DFT results

transition-state theory on optB88-vdW//r²SCAN+rVV10 (no better than guessing on published processes) gives the initial uptake of tetrakis(tert-butoxo)hafnium with no inhibitor on pair of bare Cu(111) and, as its reference, amorphous TiO2 with 4.1 OH/nm² (under 10 Pa of precursor) (remark: r2SCAN+rVV10 missed its lab check on sticking probabilities; first steps on ideal surfaces, not a film's selectivity; one patch of a glass that a learned potential made; the limits are for a further step that takes 1 s or no time; this approach missed its lab check on selectivity; uptake on TiO2 may be too high) a lower limit of log10 of the uptake-rate ratio Cu(111)/TiO2 at 250 °C of -4.0, a lower limit of log10 of the uptake-rate ratio Cu(111)/TiO2 at 350 °C of -6.5, an orders of magnitude by which uptake on Cu(111) is faster than on TiO2 at 250 °C, upper limit of -1.0 and an orders of magnitude by which uptake on Cu(111) is faster than on TiO2 at 350 °C, upper limit of -2.1.